Simulation summary

nickel(II) metavanadate(20-3) (space group C2/m, monoclinic) by r2SCAN+U → specific surface energy 0.65 J m-2
intermetallic ScHf2ZrOs4(101) (space group I4/mmm, tetragonal) by r²SCAN → specific surface energy 2.78 J m-2
CaY4ReIr2AlH24 (space group R3m, rhombohedral) by r²SCAN → calculated bandgap energy 2.25 eV
CaTi2SnO6 (calcium titanium tin oxide) (space group R3, rhombohedral) by r²SCAN → magnetic moment 0.00 Bohr magnetons per atom
SrGe3Si4 (space group Cm, monoclinic) by r²SCAN → mean atomic volume 21.3 Å³/atom
Ta3Os (space group Pm-3n), (110) surface by r²SCAN → specific surface energy 3.28 J m-2
BeAl2Se4 (beryllium aluminum selenide) (space group I-4, tetragonal) by r2SCAN+rVV10 → bulk elastic modulus 54 GPa
K5InSe4 (potassium indium selenide) (space group Pbca, orthorhombic) by r2SCAN+rVV10 → ρ 2.81 g/cm³, E_hull (compound itself excluded from the hull) 62 meV/atom, cohesive energy 3.02 eV atom⁻¹